Simulation summary

Q: What does RPBE on rescaled PBEsol geometries give for adsorbed O* on the (111) facet of Co (Fm-3m) (unreconstructed vicinal (332) surface, close-packed B-type steps (triangular microfacet), terrace width 11.3 Å, one O atom per 7.3 Å of step length) (remark: the same calculation in r2SCAN+rVV10 missed its lab check)?
A: The energetic preference for the best step site over the best terrace site (positive for accumulation at steps) is 0.27 eV, the shift in step-edge energy per unit length for terrace-to-step transfer of oxygen is -35 meV/Å, the log10 enrichment factor of the preferred step site over the preferred terrace site from dilute-limit Boltzmann statistics at 25 °C is 4.5, the log10 enrichment factor of the preferred step site over the preferred terrace site from dilute-limit Boltzmann statistics at 200 °C is 2.8 and the log10 enrichment factor of the preferred step site over the preferred terrace site from dilute-limit Boltzmann statistics at 400 °C is 2.0.